compound & space group & system & theory & result \\
\hline
SnGeS2 & Pmc21 & 3 + 3 superlattice & r²SCAN+rVV10 & avg. distance from Ge to its 3 NNs 2.432 angstrom \\
AlAuZn & P4/nmm & 1 + 1 superlattice & DFT-PBEsol & density of states within about 0.4 eV of the Fermi energy 0.340 states/eV per atom \\
BaCaCuLiO4 & Pmmm & 1 + 1 superlattice & SevenNet-l3i5 (machine-learned potential) & GH 35.40 GPa; E_VRH 92.76 GPa; highest Γ-point phonon frequency of the simulation cell 555.8 cm⁻¹; Poisson's ratio (Voigt–Reuss–Hill average) 0.310; longitudinal acoustic velocity (polycrystalline average) 5.237 km/s; polycrystalline transverse sound velocity 2.747 km/s \\
CaH6MgSr & P-3m1 & 2 + 2 superlattice & DD-RSH-CAM & computed Eg 3.83 eV \\
TaCoNiAl & F-43m & 1 + 1 superlattice & DFT (LDA) & polycrystalline transverse sound velocity 2.178 km/s; Debye characteristic temperature from elastic data 315.9 K \\
GaIrRuTi & F-43m & 1 + 1 superlattice & SevenNet-l3i5 (machine-learned potential) & GH 40.35 GPa; E_VRH 114.5 GPa; highest Γ-point phonon frequency of the simulation cell 182.6 cm⁻¹; Poisson's ratio (Voigt–Reuss–Hill average) 0.418; longitudinal acoustic velocity (polycrystalline average) 4.922 km/s; polycrystalline transverse sound velocity 1.843 km/s \\
AlCd2HfPd4 & P4/nmm & 2 + 2 superlattice & vdW-DF2 & computed Eg 0.00 eV \\
V3Cr3Sn2 & R32 & 1 + 1 superlattice & DFT (LDA) & density of states within about 0.4 eV of the Fermi energy 0.774 states/eV per atom \\
ordered Co3Al0.5Ga0.5 & P4/nmm & 2 + 2 superlattice & PBEsol+DMFT & computed Eg 0.00 eV \\
AgAuO2 & P21/m & 2 + 2 superlattice & r²SCAN+D3(BJ) & D_calc 9.868 g/cm³; nearest-neighbor distance averaged over all atoms 2.034 angstrom; unit-cell edge length a 6.272 angstrom; cell length b 3.049 angstrom; c-axis lattice parameter 12.11 angstrom; ∠(a, c) of the conventional cell 101.7 degrees \\
Ag3HgMg2 & P-3m1 & - & DFT-PBEsol & density of states within about 0.4 eV of the Fermi energy 0.257 states/eV per atom \\
BaPdRuSi2 & I-4m2 & - & DFT-r2SCAN & density of states within about 0.4 eV of the Fermi energy 0.328 states/eV per atom \\